First-principles data

1. rhombohedral SrClBr (R-3m), -1% (11-20) biaxial strain: LDA calculated band gap 4.5 eV
2. tetragonal Ag<sub>4</sub>S<sub>3</sub> (I4<sub>1</sub>/amd): r2SCAN+D3(BJ) density of states within about 0.4 eV of the Fermi level 0.376 states/eV per atom
3. TaGeSi (C2/m): HISS calculated band gap 0.0 eV [experiment: TaGeSi (phase not stated): band gap = 0 eV (metallic, no gap)]
4. tetragonal Sc<sub>3</sub>Au<sub>2</sub>Rh (P4/mmm): mBEEF volume 18 Å³ per atom
5. 27R-SiC (R3m), +1.5% [1-100] uniaxial strain: MACE-MPA-0 (machine-learned potential) energy relative to the unstrained cell 3.041 meV/atom, uniaxial stress, positive in tension 6.181 GPa
6. monoclinic Pb<sub>2</sub>TeSe<sub>6</sub> (C2/m): rVV10 (remark: doubtful) density of states within about 0.2 eV of the Fermi level 0.248 states/eV per atom
7. monoclinic MnRe<sub>2</sub>FeB<sub>4</sub> (Pm): PBEsol volume 9 Å³ per atom
8. monoclinic HfZrS<sub>3</sub>Se (Pm), +2% strain along the [001] axis, no transverse cell relaxation: PET-OMat-S+D3(BJ) (machine-learned potential) energy relative to the unstrained cell 3.670 meV/atom, uniaxial stress, positive in tension 2.558 GPa
9. tetragonal PtAu<sub>2</sub>Zn<sub>3</sub> (P4/mmm): HSE06 calculated band gap 0.0 eV
10. tetragonal Ti<sub>6</sub>Nb<sub>4</sub>CoPd (I4/mmm), ε<sub>biax</sub> = +1.5% in the (110) plane, all other strains zero: PBEsol mean distance to the nearest neighbour 2.746 Å, shortest distance from Pd to its first shell of neighbours 2.694 Å, longest distance from Pd to its first shell of neighbours 2.694 Å
11. monoclinic CdSnS<sub>2</sub> (C2/m), +2.4% (001) biaxial strain: r2SCAN longest distance from Sn to its first shell of neighbours 2.935 Å, strain normal to the (001) plane -2.128 %
12. orthorhombic Hg<sub>3</sub>BeSeTe<sub>3</sub> (Pmm2): HSE06 volume 30 Å³ per atom